{"compound": "defect complex V_O + 2 H near the heterointerface of an amorphous Al2O3 film on amorphous InGaZnO4", "system": "z = 0.6 Å into amorphous Al2O3, with z = 0 at interface 1", "method": "DFT (r2SCAN)", "remark": "one site in one model; a lower structure may be missing; not checked against measurements", "binding energy (positive if bound) relative to 2 free H atoms (charge +2 before and after) [eV]": 4.59}
{"compound": "O-vacancy defect with 2 added H near the interface of amorphous SiO2 on amorphous InGaZnO4, model 2", "system": "z = 1.3 Å into amorphous InGaZnO4, with z = 0 at interface 2", "method": "hybrid DFT (HSE06)", "remark": "one site in one model; a lower structure may be missing; the passivant doesn't stay bonded at the defect; an unsure charge correction; not checked against measurements", "binding energy (positive if bound) relative to 2 free H atoms (Fermi level at the VBM of amorphous InGaZnO4) [eV]": 10.42, "binding energy (positive if bound) relative to 2 free H atoms (Fermi level at mid-gap of amorphous InGaZnO4) [eV]": 7.79}